{"formula": "O-transfer channel of the gas-phase CuI + N2O reaction leading to CuOI + N2", "xc": "ωB97X-D3(BJ)", "remark": "spin-contaminated", "activation entropy at 298 K and 1 bar (from separated reactants, singlet path) [J/(mol K)]": -120.8, "zero-point contribution to the activation enthalpy (from separated reactants, singlet path) [kJ/mol]": -7.2}
{"formula": "gas-phase protolysis RuCp2 + PH3 → Ru(PH2)Cp + CpH", "xc": "ωB97X-D3(BJ)", "activation entropy at 298 K and 1 bar (from separated reactants, singlet path) [J/(mol K)]": -134.8, "zero-point contribution to the activation enthalpy (from separated reactants, singlet path) [kJ/mol]": -1.5}